Computed values

LiCo2O4 (C2/c); r²SCAN+U+rVV10; calculated lowest direct bandgap: 1.51 eV